DFT results

formula  theory  energy from the start [eV]
Si supercell containing 2 additional O (structure 762746)  DFT-r2SCAN  -0.39